compound, space group, case, theory, remark, result
Mg₂BaAs₂O₈, R-3, "neutral v_Ba, periodic cell with 52 atoms", r2SCAN+D3(BJ)-ATM, -, M_tot per cell 2 Bohr magnetons; highest spin moment of any atom 0.204 Bohr magnetons
Ba6As4BiSb, P31m, -, HSE06 hybrid DFT, -, V/N 38.9 Å³ per atom
PtRhMo, I4mm, -, r2SCAN meta-GGA, -, mean density of states in a window of roughly ±0.4 eV centred on EF 0.737 states/eV per atom
ScZrCoSi2, C2/m, "(010) surface, 7.7 Å film", MACE-MPA-0 (machine-learned potential), -, surface energy σ 2.06 J/m^2
Mg₄SiGe, P4/mmm, -, DFT (PBEsol), -, "Voigt–Reuss–Hill shear modulus 43.64 GPa; modulus of elasticity (Hill average) 103.6 GPa; ΔH_mix relative to Mg₂Ge (Fm-3m) and Mg₂Si (Fm-3m) -0.055 meV per atom; Poisson's ratio (Voigt–Reuss–Hill average) 0.186; longitudinal wave speed cL in a polycrystal 6.626 km s⁻¹; speed of sound (shear waves, polycrystal) 4.114 km s⁻¹"
Pt₃Ir₄Fe₂, C2/m, -, MACE-MPA-0 (machine-learned potential), not the ground state, V/N 14.4 Å³ per atom
tetragonal YOCl, P4/nmm, "neutral Y vacancy, 24-atom cell, from the pure elements", r2SCAN meta-GGA, -, defect formation energy 14.11 eV
Co4PtNi, P6/mmm, -, DFT (PBEsol), -, magnetization M 1.33 Bohr magnetons per atom
RhSrO₆I, P312, "neutral Cuᵢ, supercell size: 27 atoms, reference: pure elements", r2SCAN meta-GGA, -, defect formation energy 2.50 eV
MoNb₇(100) slab, I4/mmm, thickness t = 4.6 Å, r2SCAN meta-GGA, -, E_vac − EF 4.44 eV
Ti5Ru3, P4/mmm, "(110) surface, 10.8 Å film", HSE06 hybrid DFT, -, computed band gap 0.00 eV
Ag₂TeI₆, -, "Bi_Te in a sheet, site fraction 1/4", DFT (PBEsol), -, E_vac − EF 5.72 eV
Cr₄NiCoS₈, I-4m2, -, DFT (PBEsol), doubtful, a-axis length 6.751 Å; lattice constant c 9.547 Å
MnTi₂Ba₃O₉, P-3m1, -, BLYP, -, highest spin moment of any atom 2.609 Bohr magnetons
Pt₂SSe₃, Cm, "ultrathin sheet, 1-layer slab", BEEF-vdW, -, computed minimum direct energy gap 1.421 eV
Pt₂La₂Ge₃, P2₁/m, "K_La (9-fold site), site fraction 1/8", r2SCAN meta-GGA, -, ΔE_sub 2.51 eV
Hf3S5Te, P31m, "sheet, 2 layers", r2SCAN meta-GGA, doubtful, electron affinity χ 4.95 eV
SnScSbTe₄, Cm, -, rev-vdW-DF2, -, computed band gap 0.41 eV
Zn₂La₄O, I4/mmm, -, r2SCAN meta-GGA, -, mean density of states in a window of roughly ±0.2 eV centred on EF 0.438 states/eV per atom
InCu₂LaGe(100) slab, P4/nmm, thickness t = 4.3 Å, DFT (PBEsol), -, surface energy σ 1.28 J/m^2
BaCaCdAsBi(100) slab, Cmc2₁, thickness t = 6.8 Å, r2SCAN meta-GGA, -, average nearest-neighbor distance 2.911 Å; slab thickness d between the centres of the outermost atoms 5.648 Å; closest atom–atom distance 2.606 Å
Ti2TaIr, P4/mmm, -, WC, -, mean density of states in a window of roughly ±0.2 eV centred on EF 0.907 states/eV per atom; mean carrier speed at the Fermi energy 3.544 10⁵ m/s
WSc₇Si₁₆, C2, mid pair, HSE06 hybrid DFT, doubtful: it includes the strain energy of another functional's geometry, defect–defect interaction energy (negative if attractive) 0.178 eV
MoWSe₃Te, Pmm2, "S_Se (site 2 of 3), site fraction 1/12", GW (G0W0 from PBEsol), -, computed largest energy gap near the Fermi level 1.084 eV; computed electronic gap between occupied and empty levels 1.084 eV
Co₂Ti₂Y(100) slab, I4/mmm, thickness t = 16.4 Å, r2SCAN meta-GGA, -, computed band gap 0.00 eV
Ca4AuAgN2, Amm2, "(010) surface, 8.8 Å film", MS-PBEl, doubtful: it includes the strain energy of another functional's geometry, surface energy σ 1.07 J/m^2
Au₃BaGe, P4/nmm, "In_Au (site 1 of 3), 16.7% In-doped", rVV10, -, mean density of states in a window of roughly ±0.4 eV centred on EF 0.442 states/eV per atom
Zn₄Mg₈Sr, C2/m, "neutral Mgᵢ, periodic cell with 26 atoms", DFT (PBEsol), -, mean density of states in a window of roughly ±0.4 eV centred on EF 0.356 states/eV per atom
Al₄Pt₇Sn, Cm, widely separated impurity pair, r2SCAN+SOC, doubtful: it includes the strain energy of another functional's geometry, defect–defect interaction energy (negative if attractive) 1.007 eV
As₄SO₃, P1, -, r2SCAN+D3(BJ), -, harmonic average of the effective mass of holes over crystal directions 0.743 mₑ; Voigt–Reuss–Hill shear modulus 13.91 GPa; modulus of elasticity (Hill average) 35.17 GPa; highest Γ-point phonon frequency of the simulation cell 626.1 cm-1; Poisson's ratio (Voigt–Reuss–Hill average) 0.265
OsRb₂O₄(101) slab, I-42m, thickness t = 5.1 Å, sX-LDA, -, computed minimum direct energy gap 2.192 eV
K₂H₂FeOF₅, C2/c, "Cs_K, site fraction 1/8", TM, doubtful: it includes the strain energy of another functional's geometry, ΔE_sub 0.04 eV